Computed values

r2SCAN (Freysoldt) run on threefold-coordinated oxygen vacancy adjacent to Ti and Sc in HfO₂ at Δμ(O) = −2.6 eV finished: relaxation energy of the first electron = 0.996 eV, optical depth of the first electron = 2.61 eV, binding energy = 1.36 eV